First-principles data

HSE06 run on MgZnS2 (Pna21) finished: formation enthalpy = -1.3 eV/atom
r2SCAN run on Co2Ni2Cu (P-3m1) finished: modulus of elasticity in shear = 95 GPa, Young's modulus = 248 GPa
r2SCAN run on Li2MgSnS4 (I-4) finished: r2SCAN phonon thermal conductivity in the a direction at 300 K from Boltzmann transport theory = 8.92 W/m·K, BTE-calculated b-direction phonon thermal conductivity κph at 300 K in r2SCAN = 8.92 W/m·K, lattice thermal conductivity κL in the c direction at 300 K from the phonon BTE with the r2SCAN functional = 10.96 W/m·K, r2SCAN BTE mean free path Λ50 at 50% thermal conductivity accumulation at 300 K = 89.2 nm, direction-averaged phonon thermal conductivity of the isotopically pure crystal at 300 K from the Boltzmann transport equation with r2SCAN = 10.02 W/m·K, Γ_4ph/Γ_total of heat-carrying phonons at 300 K (r2SCAN, BTE) = 10.3 %
r2SCAN+rVV10 run on HfOs2 (I41/amd) finished: density = 19.44 g/cm³, energy relative to competing phases = 352 meV per atom, cohesive energy of the solid = 8.12 eV/atom, D(EF) = 0.95 per eV per atom
HSE06 run on PbPtSe (Pca21) finished: computed band gap = 0.0 eV
r2SCAN, from the optical spectrum run on Li2Cu3Ge (R-3m) finished: intraband plasma frequency = 6.14 eV
r2SCAN run on Cs2CdSnTe4(100) slab (I-42m) finished: surface energy σ = 0.2 J/m^2
PBEsol run on Ca2MgPd2 (Immm) finished: formation enthalpy = -0.6 eV/atom
r2SCAN run on Ca2LaRuO6 (Pc), (010) surface finished: surface energy σ = 1.1 J/m^2
r2SCAN run on MnBrF (Pmmn) finished: density = 3.98 g/cm³, energy relative to competing phases = 57 meV per atom, cohesive energy of the solid = 3.82 eV/atom
r2SCAN+rVV10 run on L10 MnGa finished: K0 = 105 GPa
G₀W₀@PBEsol run on YNi2B2C (I4/mmm), start: PBEsol finished: electron lifetime at 2 eV (G0W0 on PBEsol) = 6.9 fs, PBEsol+G₀W₀ inelastic mean free path (IMFP) of 2 eV electrons = 4.2 nm, τh at 2 eV (G₀W₀, PBEsol starting point) = 6.0 fs, hole inelastic mean free path at 2 eV (G0W0 on top of PBEsol) = 1.09 nm, PBEsol+G₀W₀ inelastic mean free path (IMFP) of 5 eV electrons = 1.2 nm
r2SCAN run on Ca2AgTaO6(001) slab (P21/m) (remark: may be polar) finished: surface energy σ = 1.0 J/m^2
r2SCAN run on La3Co4Si4 (I-43m) finished: formation enthalpy = -0.6 eV/atom
Boltzmann equation in r2SCAN run on SrCa2O3 (P-3m1) finished: ratio of maximum to minimum directional lattice thermal conductivity at 300 K from the Boltzmann transport equation with the r2SCAN functional = 1.15, lattice thermal conductivity along the least conductive direction at 300 K (BTE, r2SCAN) = 8.28 W/m·K, mean relative phonon linewidth at 300 K (r2SCAN) = 2.1 %, orientation-averaged phonon thermal conductivity at 300 K from r²SCAN Boltzmann transport calculations = 9.11 W/m·K
r2SCAN run on Ag2NiO2 (C2/m) finished: K0 = 144 GPa